## Ag₂Cu₃Se₄ in P4̄3m, no. 215, +1.6% (001) biaxial strain
PBEsol+D3(BJ) results
remark: doubtful
density of electronic states g(E) within roughly 0.2 eV on either side of the Fermi level: 0.729 states/eV per atom